BaYNaTe3 in No. 63 was studied in TASK, where its effective mass of electrons equals 0.50 m0.
A sheet of Pt3S2Te2Se2 (biaxial strain ε∥ = -1%) was studied in optB86b-vdW, where its valence band maximum below the vacuum level equals 5.14 eV.